First-principles data

## monoclinic CuNiO2 (copper nickel oxide) (space group #12)
TASK results
remark: doubtful
largest spin moment on one atom: 1.533 μB

## Ge3C, (11-20) thin film, ~7 Å thick ({110} of the parent cubic lattice), outermost Ge replaced by Sn
PBEsol results
mean distance to the nearest neighbour: 2.103 Å
height between the outermost atoms: 7.386 Å
distance from a replaced site to the nearest atom of the rest of the film: 2.678 Å

## Zr5NO2, (110) thin film, around 10 Å in thickness, indices relative to the ordered structure's axes, outermost O exchanged for Se
PBEsol results
mean distance to the nearest neighbour: 2.194 Å
height between the outermost atoms: 10.15 Å
distance from a replaced site to the nearest atom of the rest of the film: 2.570 Å

## monoclinic Sr6AuN (strontium gold nitride) (space group #12), nitrogen-site sulfur, 1/4 substitution
r²SCAN+D4+SOC results
density of states within about 0.4 eV of the Fermi level: 0.744 states/eV per atom

## trigonal Sc-Ru-Ir compound Sc3Ru2Ir (10-10) surface (space group #164), film thickness 7.8 Å
MS-PBEl results
density of states within about 0.2 eV of the Fermi level: 0.604 states/eV per atom

## tetragonal Li2YLuS4 (lithium yttrium lutetium sulfide) (space group #119)
HSE06 results
volume: 20.0 Å³/atom

## tetragonal Rb2NiBr5 (rubidium nickel bromide) (space group #107), rubidium-site cesium, 1/8 substitution
PBEsol+DMFT results
largest lasting moment of a d shell in the paramagnet: 1.086 μB
largest instantaneous moment of a d shell: 1.433 μB

## trigonal InAl3As4 (indium aluminum arsenide) (space group #156), (11-20) facet, film thickness 6.1 Å
N12-SX results
electron affinity: 4.10 eV